[HSE06-D3(BJ)//r2SCAN+rVV10] a-Ta2O5 slab with 4.7 surface OH per nm², bis(ethylcyclopentadienyl)ruthenium adsorbed on a full inhibitor layer of butylphosphonic acid (bound by BuPO3H2 + OH* → PC4H10O3* + H2O; 4.7 per nm²), less one molecule per cell,, simulation cell cross-section 1.27 nm² (remark: not checked against measurements; one patch of a glass that a learned potential made; the reference layer relaxed to a lower form; the slab has a lower form): energy change on adsorption of the intact molecule (negative if bound) = -0.78 eV
[ωB97M-V/SMD//B3LYP-D4] Si–N bond cleavage by aqueous HF2⁻ in the silicon nitride cluster model Si(NH2)2F-NH2, plus 3 explicit H2O, etchant conc. 1 M, proceeding associatively (remark: this method missed its lab check): reactant complex (RC) electronic energy relative to infinitely separated reactants = -42.3 kJ/mol, electronic energy of the first saddle point (Si–F bond formation) measured from the separated reactants = -28.3 kJ/mol, ΔEel (separated reactants → INT1 adduct) = -109.7 kJ/mol, Eel(INT2, adduct) − Eel(separated reactants) = -109.5 kJ/mol, electronic energy change from the isolated reactants to transition state 2 (Si-N bond dissociation) = -64.4 kJ/mol, Eel(product complex) − Eel(separated reactants) = -151.7 kJ/mol
[PBE0-D3(BJ)] gaseous TiF4: magnitude of the electric dipole moment, μ = 0.01 D, E(HOMO) = -12.50 eV, theoretical HOMO–LUMO energy gap = 9.49 eV, ZPVE = 25.0 kJ/mol, standard molar entropy at 298 K = 307 J/(mol K)
[B2GP-PLYP-D3(BJ)//ωB97X-D3(BJ)] gaseous BCl2(OSiMe3), name: dichloro(trimethylsiloxy)borane (remark: not checked against measurements; the ion is at best metastable; a dipole-bound anion wouldn't show in this basis): EA (adiabatic) = -0.24 eV
[DD-PBE0] one extra H2O molecule (intact or dissociated into two OH groups) in low-density a-InGaZnO4 (5.53 g/cm³), Fermi level at the conduction band minimum, against water vapour (remark: a learned potential made the glass; not checked against measurements, and a related check on crystals missed; without dispersion): standard deviation over sites beside voids of the formation energy (charge 0, as two hydroxyls) = 0.29 eV, standard deviation over sites beside voids of the formation energy (charge 0, as a whole molecule) = 0.19 eV
[CCSD(T)//PBE0-D3(BJ)] the gas-phase reaction Cr(C2H4)(CO)5 → Cr(CO)5 + C2H4 (remark: the program warned about an electronic state): bond dissociation enthalpy at 298 K = 126.0 kJ/mol
[DD-PBE0 on r2SCAN geometries] additional tin atom in the amorphous AlN matrix, defect charge +4, EF at mid-gap, mean over cells (lowest-energy site in each) (remark: not checked against measurements; a learned potential made the glass): solution energy with a gas-phase Sn atom as reference = 1.17 eV
[r2SCAN on r2SCAN+rVV10 geometries] amorphous HfO2 surface with OH at an areal density of 6.7 nm⁻², surface O atom (bonded to H and Hf, and to Mo of the adsorbate; 0.1 Å below the adsorbate-free surface's top heavy atom) beside intact adsorbed MoO2Cl2, surface coverage 0.84 nm⁻² (remark: one small patch, and a learned potential made the glass): Bader charge on O in the ground state = -1.28 e, O Bader charge (core-hole state, incl. hole charge) = -0.86 e
[PBEsol + a Boltzmann size-effect model] ruthenium boride (Ru2B3) (P63/mmc), Fuchs–Sondheimer p = 0, no grain-boundary scattering, averaged over orientations (remark: not checked against measurements; its bulk resistivity comes from a calculation that missed its lab check): square-wire resistivity at 295 K and 5 nm linewidth = 37.8 uOhm cm, square-wire resistivity at 295 K and 10 nm linewidth = 21.7 uOhm cm, square-wire resistivity at 295 K and 20 nm linewidth = 13.5 uOhm cm, square-wire resistivity at 295 K and 50 nm linewidth = 8.54 uOhm cm
[HSE06 (relaxed in HSE06)] Cl on O's site in amorphous In-Zn oxide (In:Zn = 1:1), at an O site originally bonded to In at 2.08 Å, In at 2.09 Å, In at 2.26 Å, In at 2.33 Å, Fermi level at the conduction band minimum, against ½Cl2 and ½O2 (remark: a learned potential made the glass; not checked against measurements; one site in one model; includes a lasting rearrangement of the glass): ΔEf (charge +1) = 1.50 eV
[rev-vdW-DF2] a parallel bilayer of WS2 midway between AbA BcB and AbA CaC stacking, at +4% biaxial strain, sites lettered from the bottom, anions in capitals (remark: not checked against measurements; sensitive to the choice of valence shells): relative stacking energy (AbA BcB set to zero) = 17.75 meV per unit cell, interlayer gap Δz between the interfacial atomic planes = 3.113 Å
[ωB97M-V//ωB97X-D3(BJ)] gas-phase dissociative electron attachment e⁻ + AsCl2(NHtBu) → AsCl2⁻ + NHtBu (remark: not checked against measurements; a ground state's spin is unsure): thermochemical threshold at 0 K = 1.05 eV
[harmonic transition-state theory on r2SCAN+rVV10//rev-vdW-DF2] CH3CNCH3* dissociation to CH3NCCH2* + H* at the (10-11) surface of ruthenium (remark: the same calculation in rev-vdW-DF2 missed its lab check on barriers): log10 of the forward rate constant in s⁻¹ at 200 °C = 9.9, log10 of the forward rate constant in s⁻¹ at 300 °C = 10.4, log10 of the forward rate constant in s⁻¹ at 400 °C = 10.8, log10 of the reverse reaction rate per site in s⁻¹ at unit coverages and 300 °C = 6.2
[PBE0-D3(BJ)//ωB97X-D3(BJ)] gas-phase reaction e + HfCl3(OAc) → HfCl2(OAc) + Cl⁺ + 2e (remark: not checked against measurements): thermochemical threshold at 0 K = 18.12 eV
[HSE06-D3//r2SCAN+rVV10] MeOH adsorbed on Si(100)-(2×1), with one Cl on each dimer atom, molecular adsorption, coverage 0.85 nm⁻² (remark: not checked against measurements): adsorption energy (negative if bound) = -0.19 eV
[PBE0-D3(BJ)//ωB97X-D3(BJ)] gas-phase reaction e + RuFCl2 → RuCl2 + F⁺ + 2e (remark: not checked against measurements): thermochemical threshold at 0 K = 20.70 eV
[LAK on r2SCAN geometries] amorphous oxide with a metal composition of In:Ga:Zn = 4:2:3, Ga atom (bonded to 4 O at 1.81 to 1.86 Å), quenched structure 2, no defects (remark: such values missed their lab check; a learned potential made the glass): ⁷¹Ga quadrupolar coupling constant C_Q = -14.0 MHz
[r2SCAN+rVV10] isolated slab with 8 metal-atom layers built from bulk ferroelectric Pca21 Hf0.5Zr0.5O2 in the (001) orientation, polar axis: c, ordering: alternate Hf and Zr planes, adsorbates per 26 Å²: 1 OH⁻ on positive face, 1 H⁺ on negative face (remark: not checked against measurements): interlayer relaxation between cation layers 7 and 8 relative to the bulk (numbered from the positive polar surface) = -1.2 %
[ωB97M-V//PBE0-D3(BJ)] gas-phase reaction V(NEtMe)4 + NH3 → V(NH2)(NEtMe)3 + HNEtMe (remark: not checked against measurements): molar enthalpy of reaction, Δ_rH_m, at 298 K = 14.6 kJ/mol, Gibbs free energy of reaction at 298 K and 1 bar = 3 kJ/mol, Gibbs free energy of reaction at 500 K and 1 bar = -7 kJ/mol, Gibbs free energy of reaction at 700 K and 1 bar = -17 kJ/mol
[transition-state theory on HSE06-D3(BJ)//r2SCAN+rVV10] a-TiO2 slab with 4.1 surface OH per nm², reaction [C6H6N]* + MoO2Cl2 → Cl* + [C6H6N]MoO2Cl at a full inhibitor layer of aniline (bound by aniline + OH* → C6H6N* + H2O; 2.7 per nm²), less one molecule per cell,, in-plane cell area 1.46 nm², pressure of the gas 10 Pa (remark: not checked against measurements; a higher saddle may lie on the way; an unconfirmed saddle; one patch of a glass that a learned potential made; with estimated vibrations): Ea(from adsorbed state, 400 °C) in the Arrhenius rate law = 0.60 eV, decadic logarithm of the rate coefficient in s⁻¹ for reaction out of the adsorbed state at 400 °C = 8.7, decadic logarithm of the reverse reaction rate constant, k in s⁻¹, at 400 °C = 9.6, log10 γ (γ = reaction probability per collision) at 400 °C = 0.0
[harmonic transition-state theory on optB88-vdW//rev-vdW-DF2] the reaction SiH2I* → SiHI* + H* on Si-terminated C49-TiSi2(021) (axes a < c < b) (remark: the same calculation in rev-vdW-DF2 missed its lab check on barriers): log10 of the forward rate constant in s⁻¹ at 200 °C = 9.3, log10 of the forward rate constant in s⁻¹ at 300 °C = 10.0, log10 of the forward rate constant in s⁻¹ at 400 °C = 10.5, log10 of the reverse reaction rate per site in s⁻¹ at unit coverages and 300 °C = 8.2
[HSE06 hybrid DFT] 4H-SiC (P63mc), Al on Si's site, on the hexagonal site of Si, net spin 1 μB at charge 0 and 0 μB at charge -1 (remark: such values missed their lab check): E_rel (q = 0, from the q = -1 geometry) = 0.09 eV, S (q = 0, from the q = -1 geometry) = 0.78, effective mode energy in charge state 0, one-dimensional 0/-1 configuration coordinate = 49 meV, E_rel (q = -1, from the q = 0 geometry) = 0.22 eV, S (q = -1, from the q = 0 geometry) = 2.7, effective mode energy in charge state -1, one-dimensional 0/-1 configuration coordinate = 70 meV
[PBE0-D3(BJ)//ωB97X-D3(BJ)] O2CH⁻ formation from Ru(O2CH)2 by gas-phase DEA with loss of neutral Ru(O2CH) (remark: not checked against measurements): thermochemical threshold at 0 K = 1.05 eV
[r2SCAN+rVV10//rev-vdW-DF2] acac-release step BHOC(CH3)(CHC(CH3)(O))* ⟶ acac* + BH* at the Mo(321) surface, acac: acetylacetonate (remark: not checked against measurements): surface reaction energy ΔE, each adsorbate in its own cell = -0.45 eV
[r2SCAN+rVV10 on rev-vdW-DF2 geometries] hydroxylated α-Al2O3(0001), with 15.3 bridging OH per nm², ordered monolayer of the silanetriol C8H20O3Si (O-H* + R-Si(OH)3 → O-Si(OH)2R* + H2O, R = octyl), 3.41 molecules per nm², 2 per cell (remark: this kind of calculation missed its lab check; such changes were mostly too negative; the silanes aren't cross-linked): coating-induced vacuum level shift without band bending = 1.61 eV
[r2SCAN meta-GGA] HfO2 (amorphous) contacted on both sides by TaN(001), Ta atom (bonded to 6 N at 2.16 to 2.37 Å; 4.4 Å into the electrode from the electrode's outer plane) in a stack (remark: one small model of the interface): Bader charge on Ta in the ground state = 1.90 e
[RPBE//rev-vdW-DF2] rhodium silicide (Rh2Si) (Pnma), (101) surface plane, outer planes as cut: Rh/Rh/Rh/Si at depths of 0.0/0.2/0.4/0.7 Å, number 2 by rising energy of 2 such terminations, which differ deeper down, axes: 5.5 × 3.9 × 7.4 Å (remark: not checked against measurements): electron work function = 4.53 eV
[TASK] C_Si + H near the SiO2/Si(001) interface, at a depth of 3.8 Å in the Si from interface 1 (remark: one site in one model; the same calculation in HSE06 missed its lab check): Et − Ev (0/-1), Si = 0.88 eV
[RPBE//rev-vdW-DF2] SiI4* on Co/Si-terminated CoSi(100) (remark: the same calculation in rev-vdW-DF2 missed its lab check on binding energies; an adsorbate has partly split): harmonic Gibbs free energy of adsorption at 10 Pa and 200 °C = -0.15 eV, harmonic Gibbs free energy of adsorption at 10 Pa and 300 °C = 0.11 eV, harmonic Gibbs free energy of adsorption at 10 Pa and 400 °C = 0.36 eV
[HSE06 hybrid DFT] regular Hf–O bond near the interface between amorphous In3GaZn2O8 and amorphous HfO2 on top of it, 1.7 Å into the amorphous HfO2 from interface 1, total charge 0, reaction: among the atoms of Hf-O + H2, a step that breaks Zn-O and H-H and forms In-H, Zn-O and O-H (remark: one path at one site in one model; a more direct path may be much lower; not checked against measurements): ΔE‡ (forward) = 0.38 eV, reverse barrier = 0.60 eV
[B3LYP-D4/C-PCM with no outer waters] monocation [Ni(C2H4NO2)(H2O)4]⁺ in water solution, octahedral, triplet, ligand bound by 1 amine N and 1 carboxyl O; ligand, in any protonation state: glycinate: largest harmonic vibrational wave number ν̃ = 3826 cm^-1
[r2SCAN ΔSCF on HSE06 geometries] HfO2/SiO2 on (001) Si0.75Ge0.25 coherently strained to silicon, O atom (bonded to 2 Si at 1.61 to 1.65 Å with an angle of 148°; 2.2 Å from the defect's centre; 1.1 Å into the amorphous SiO2 from the Si0.75Ge0.25/SiO2 interface at the channel's upper face) at an O vacancy (charge 0; at the Si0.75Ge0.25/SiO2 interface at the channel's upper face) in a stack (remark: atoms' shifts narrowly missed their lab check; one small model of the interface; the alloy is an ordered stand-in): ΔEB(O 1s) relative to the average inside the defect-free amorphous SiO2 on the upper channel surface = -0.62 eV